Simulation summary

ScZrN2 (11-20) surface (No. 166), film 8.0 angstroms in thickness
functional: HSE12s
remark: doubtful
density of states within about 0.2 eV of the Fermi level: 0.365 states/eV per atom

Ta3Al (No. 63)
functional: HSE06
calculated band gap: 0.0 eV
experiment: Ta3Al (phase not stated): band gap 0 eV (metallic, no gap)

TaNbRu4Co2 (No. 25), neutral Ru vacancy (V_Ru) (site 3 of 4), calculated in a cell of 32 atoms
functional: r2SCAN
density of states within about 0.4 eV of the Fermi level: 1.046 states/eV per atom

TiCu2Al (10-10) surface (No. 194), film 3.5 angstroms in thickness
functional: r2SCAN
mean distance to the nearest neighbour: 2.452 Å
distance between the film's outermost nuclei: 2.896 Å
shortest distance between two atoms: 2.402 Å

Rb2PbCd2Se4 (No. 12)
functional: PBEsol
formation energy: -0.8 eV per atom

TaWMoSe6 (No. 8), neutral Se vacancy (V_Se) (site 1 of 6), relative to the pure elements, supercell of 27 atoms
functional: r2SCAN
remark: doubtful: it includes the strain energy of another functional's geometry
formation energy: 2.9 eV

NbMo4Pt2Cu (P-4m2), Ag substituting for Cu, 1 in 4
functional: PBEsol
substitution energy: 0.8 eV

SrRhPdP2 (100) surface (No. 119), film 8.3 angstroms in thickness
functional: r2SCAN
density of states within about 0.2 eV of the Fermi level: 0.452 states/eV per atom

AgC4N3 (silver(I) tricyanomethanide) (No. 46), ultrathin sheet, 2-layer-thick film
functional: LDA
remark: doubtful
electron effective mass: 4.92 electron masses

ThNiPb (110) surface (No. 216), film 11.6 angstroms in thickness
functional: r2SCAN
surface energy: 1.4 J/m²

ZrFe10Si2 (No. 12), Sn replacing Si (Sn_Si), 1 out of 4
functional: PBEsol
density of states within about 0.4 eV of the Fermi level: 0.953 states/eV per atom
spin polarisation near the Fermi level: -12.38 %
net spin moment of the cell: 37.7 μB
largest spin moment on one atom: 2.279 μB

Ta3Nb2TiC6 (No. 2), B replacing C (B_C) (next to 2 Nb, 3 Ta and 1 Ti), 1 out of 12
functional: r2SCAN+SOC
density of states within about 0.4 eV of the Fermi level: 0.325 states/eV per atom